At the B2GP-PLYP-D3(BJ)//ωB97X-D3(BJ) level, the gas-phase ion-pair formation e⁻ + ScCl2(NEtMe) → ScCl2⁻ + NEtMe⁺ (rearranged) + e⁻ (remark: not checked against measurements) shows a thermochemical threshold at 0 K of 7.63 eV.

According to harmonic transition-state theory on optB88-vdW//rev-vdW-DF2, splitting of chemisorbed SiBr2N(CH3)2 into adsorbed SiBrN(CH3)2 and a bromine adatom on Si-terminated C54-type TiSi2(111) (remark: the same calculation in rev-vdW-DF2 missed its lab check on barriers) has a log10 of the forward rate constant in s⁻¹ at 200 °C of 8.3, a log10 of the forward rate constant in s⁻¹ at 300 °C of 9.1, a log10 of the forward rate constant in s⁻¹ at 400 °C of 9.7 and a log10 k_b (s⁻¹ per site, unit coverages) at 300 °C of 10.4.

At the rev-vdW-DF2 level, the reaction Ti(CH3)* → Ti* + CH3* on Al-terminated γ-TiAl(110) (remark: this method missed its lab check) shows a forward barrier E_a,fwd, referenced to the adsorbed reactant of 1.01 eV.

At the rev-vdW-DF2 level, a parallel bilayer of GaS on H-MoTe2 in AbA BccB stacking (sites labeled bottom to top, uppercase for anions and lowercase for cations, strained to the same lattice parameter) (remark: not checked against measurements) shows a potential step (top vacuum minus bottom vacuum) of -27.2 mV, an interlayer shear mode of rigid layers of 16.7 1/cm and a wavenumber of the rigid-layer breathing mode of 27.3 1/cm.

At the rev-vdW-DF2//r²SCAN+rVV10 level, the reaction Hf(MeCp)2Me(OMe) → C14H19HfO* + H* (by C-H scission; Hf(MeCp)2Me(OMe) = methoxo(methyl)bis(methylcyclopentadienyl)hafnium) at a full inhibitor layer of pyridine (bound by pyridine → C5H4N* + ½ H2; 4.7 per nm²), less one molecule per cell, on clean W(110) surface (in-plane cell area 1.48 nm²) (remark: not checked against measurements; the reference layer relaxed to a lower form) shows a saddle-point energy relative to the isolated reactants of 0.76 eV, an activation energy from the adsorbed state of 1.63 eV and a TS energy on the inhibited surface relative to that on the uninhibited surface, each at its best site of 3.15 eV.

At the RPA@PBEsol//r²SCAN+rVV10 level, MoF6 adsorbed on a bare TiN(100) slab (not dissociated, surface concentration 0.86E14 cm-2) (remark: not checked against measurements) shows an adsorbate binding energy E_b (more negative = stronger binding) of -4.68 eV.

At the r2SCAN level, tantalum at the Σ3 (111)[1-10] symmetric tilt grain boundary in fcc copper (solute coverage of one atom per 0.66 nm²) (remark: not checked against measurements) shows a solute energy at the most stable free-surface site on either side of the fracture, relative to substitutional solution in bulk Cu (negative = segregates) of -0.03 eV.

At the detailed balance with unit sticking on RPBE//rev-vdW-DF2 level, the adsorption system AlH3(N(CH3)3) on molybdenum (110) (remark: the same calculation in rev-vdW-DF2 missed its lab check on binding energies; some starts fell apart, so it may be short-lived) shows a log10 k_des (s⁻¹) at 200 °C of -9.5, a log10 k_des (s⁻¹) at 300 °C of -4.9 and a log10 k_des (s⁻¹) at 400 °C of -1.6.

At the r2SCAN level, an In atom (neighbours O at 2.02, 2.05, 2.12 and 2.15 Å; nearest metal Zn at 3.14 Å; 3.97 Å from the defect) at an O vacancy holding one H (charge 0; as H on metal; the missing O was bonded to 2 Ga and 1 Zn; nearest metals Ga at 1.9 Å, Zn at 2.5 Å, Ga at 2.7 Å, Zn at 3.1 Å and Zn at 3.2 Å) in non-crystalline In–Ga–Zn oxide with [In]:[Ga]:[Zn] = 1:1:2 (remark: a learned potential made the glass; this form is never the stable one in HSE06) shows a N_s↑ − N_s↓ in the atom's PAW sphere of 0.002 electrons, a spin-up minus spin-down p occupancy of the atom's PAW sphere of 0.001 electrons and a d-orbital spin population in the atom's PAW sphere of 0.000 electrons.

According to scalar-relativistic MP2, the Kr + Kr system (two neutral atoms in free space) (head-on approach along the lowest potential curve found, at the stated c.m. energy) (remark: the same calculation in r2SCAN missed its lab check on noble gases' repulsion below 80 eV) has a minimum internuclear distance at a collision energy of 1000 eV of 0.623 Å.

At the r²SCAN on HSE06 geometries level, the Sb–vacancy pair in c-Si (charge 0, spin 1/2, about Cs symmetry, nucleus: Si with 3 Si at 2.34 to 2.35 Å, with the most spin) (remark: the ground state is unsure) shows a N↑ − N↓ in the atom's Voronoi cell of 0.509 electrons.

According to r²SCAN+rVV10//rev-vdW-DF2, F adlayer on the Si-terminated Mo3Si(110) surface (slab cell with a surface area of 1.35 nm²) (remark: not checked against measurements; the surface itself rearranges; at best metastable in rev-vdW-DF2; may be far too high, as forms that rebuild the surface were set aside) has an E_f per adsorbate at 20.0 nm⁻² (average, referenced to F2(g)) of -3.72 eV.